Computed values

Formula; Space group; Method; Result
tetragonal Hf8Pd3Cu; P4/mmm, No. 123; DFT (r2SCAN); "Cu-site Vzz -4.95 ×10²¹ V/m²; Cu-site field-gradient asymmetry parameter 0.00; size of the Cu NMR quadrupolar coupling CQ 26.3 MHz; highest Cu NQR frequency 13.2 MHz"
tetragonal HfRh2Cu; P4/mmm, No. 123; DFT (r2SCAN); "electronic density of states N(EF) with SO coupling 0.80 per eV per atom; atomization energy per atom with SOC 5.80 eV atom⁻¹"
orthorhombic YNi2Tl; Pmma, No. 51; DFT (r2SCAN); "Y 4d electron count per atom (filled states) 2.2; centroid of the occupied Y 4d PDOS (EF = 0) -2.51 eV; Ni 3d electron count per atom (filled states) 8.9; centroid of the occupied Ni 3d PDOS (EF = 0) -1.81 eV; Tl 6s electron count per atom (filled states) 1.3; centroid of the occupied Tl 6s PDOS (EF = 0) -7.30 eV"
orthorhombic TiTa3W4; Immm, No. 71; DFT (r2SCAN); ρλ along the worst axis 11.3 ×10⁻¹⁶ Ω m²
trigonal Ra3Y2MoO9; P-3m1, No. 164; DFT (r2SCAN); me* 1.40 m0
orthorhombic Y4GaSiN; Cmcm, No. 63; DFT (r2SCAN); "Y 4d electron count per atom (filled states) 1.8; centroid of the occupied Y 4d PDOS (EF = 0) -2.47 eV; Ga 4s electron count per atom (filled states) 1.2; centroid of the occupied Ga 4s PDOS (EF = 0) -6.21 eV; Ga 4p electron count per atom (filled states) 2.7; centroid of the occupied Ga 4p PDOS (EF = 0) -1.42 eV"
orthorhombic BaZr5N7; Cmcm, No. 63; DFT (r2SCAN); "⟨q_Bader⟩(Ba) 1.39 e; ⟨q_Bader⟩(Zr) 2.24 e; ⟨q_Bader⟩(N) -1.80 e"
orthorhombic Y3CuAg; Cmcm, No. 63; DFT (r2SCAN); ΔEf -0.2 eV atom⁻¹
cubic ScTaFe2; Fm-3m, No. 225; DFT (r2SCAN); "Sc 3d electron count per atom (filled states) 2.0; centroid of the occupied Sc 3d PDOS (EF = 0) -2.14 eV; Ta 5d electron count per atom (filled states) 4.1; centroid of the occupied Ta 5d PDOS (EF = 0) -2.36 eV; Fe 3d electron count per atom (filled states) 6.9; centroid of the occupied Fe 3d PDOS (EF = 0) -1.64 eV"
rhombohedral RbErO2; R-3m, No. 166; DFT (r2SCAN); "shear modulus of elasticity 55.6 GPa; E 139 GPa; lateral contraction ratio ν 0.25; volumetric mass density 7.12 g/cm3; bulk modulus B 92.3 GPa; universal elastic anisotropy index 0.82"
AgCo5S8; F-43m; DFT (r2SCAN); "magnetisation μ0M 0.11 T; spin polarization of the density of states at the Fermi level 89 %"
Na2Tl3Br5; C2/m; r2SCAN+rVV10; energy offset between the first and second valence bands 0.22 eV